DFT results

crystal, symmetry, system, expt., theory, result
MoTcRh2, I4/mmm, -, -, r²SCAN, density 11.71 g/cm³; energy above competing phases 59 meV/atom; cohesive energy 5.85 eV/atom; states at Fermi level 0.66 per eV per atom
orthorhombic HfPtO4, #65, -, -, r²SCAN, density 10.30 g/cm³; energy above competing phases 54 meV/atom; cohesive energy 6.06 eV/atom
spinel indium zinc sulfide, -, -, "density 4.74 g/cm³ (spinel, prepared at 40 kbar and 670 K, quenched)", r²SCAN+rVV10, density 4.72 g/cm³; energy above competing phases -9 meV/atom; cohesive energy 3.59 eV/atom
cubic Al2LuLi, #225, -, -, r²SCAN, density 5.14 g/cm³; energy above competing phases 180 meV/atom; cohesive energy 3.50 eV/atom; states at Fermi level 0.24 per eV per atom
hexagonal AgLa3GeSe7, #173, -, -, r²SCAN, density 6.03 g/cm³; energy above competing phases -42 meV/atom; cohesive energy 4.64 eV/atom
rhombohedral sodium hexafluoroantimonate(V), #148, -, -, r²SCAN+rVV10, density 3.83 g/cm³; energy above competing phases -185 meV/atom; cohesive energy 3.91 eV/atom
monoclinic AuCuCl4, #15, -, -, r²SCAN+D4, density 5.00 g/cm³
LiAlSi, P4/nmm, -, -, r²SCAN, density 1.93 g/cm³; cohesive energy 3.46 eV/atom; states at Fermi level 0.081 per eV per atom
cubic tetrafluoroammonium tetrafluoroborate, #215, -, -, optB86b-vdW, density 2.38 g/cm³; energy above competing phases 7 meV/atom
AgNb2O4Br3, Cmm2, -, -, r²SCAN+rVV10, density 5.28 g/cm³; cohesive energy 5.22 eV/atom; states at Fermi level 0.114 per eV per atom
Ba2FeTaO6, Fm-3m, -, -, r²SCAN, density 7.55 g/cm³; energy above competing phases -32 meV/atom; cohesive energy 6.30 eV/atom
cubic Hg3Sb2Se6, #217, -, -, r²SCAN+rVV10, density 6.25 g/cm³; cohesive energy 2.43 eV/atom
LuMgIn, P-62m, -, -, r²SCAN, density 7.20 g/cm³; energy above competing phases -74 meV/atom; cohesive energy 3.23 eV/atom; states at Fermi level 0.13 per eV per atom
Na3Sr3GaAs4, P63mc, -, -, r²SCAN, density 3.86 g/cm³; energy above competing phases -22 meV/atom; cohesive energy 3.09 eV/atom
NdTmSbTe3, Pmm2, -, -, r²SCAN+rVV10, density 7.87 g/cm³; energy above competing phases 57 meV/atom; states at Fermi level 0.13 per eV per atom
rhombohedral Bi3Tl4Cs, #166, -, -, r²SCAN, density 8.64 g/cm³; energy above competing phases 72 meV/atom; cohesive energy 2.09 eV/atom; states at Fermi level 0.35 per eV per atom
orthorhombic VP3, #62, spin polarisation off, -, r²SCAN, density 3.84 g/cm³; cohesive energy 4.08 eV/atom; states at Fermi level 0.578 per eV per atom
cubic Zr2CuSe4, #227, -, -, r²SCAN, density 5.76 g/cm³; energy above competing phases 54 meV/atom; cohesive energy 4.92 eV/atom; states at Fermi level 0.46 per eV per atom
Re4Al11, P-1, -, -, r²SCAN+rVV10, density 7.70 g/cm³; energy above competing phases 3 meV/atom; cohesive energy 5.23 eV/atom; states at Fermi level 0.28 per eV per atom
trigonal Pb3TlRb2F9, #157, -, -, PBEsol, density 6.69 g/cm³
monoclinic Y2CaSe4, #10, -, Y2CaSe4 (Yb3Se4 type): density 4.47 g/cm³ (X-ray), r²SCAN+rVV10, density 4.53 g/cm³; energy above competing phases 17 meV/atom; cohesive energy 5.32 eV/atom
SrLuScO4, Cmc21, -, -, r²SCAN, density 6.62 g/cm³; energy above competing phases 39 meV/atom; cohesive energy 6.68 eV/atom
hexagonal lithium diselenide, #194, -, -, r²SCAN+rVV10, density 3.73 g/cm³; energy above competing phases 57 meV/atom; cohesive energy 3.17 eV/atom
rhombohedral NbSeBr, #160, -, -, r²SCAN+D4, density 6.14 g/cm³; energy above competing phases 46 meV/atom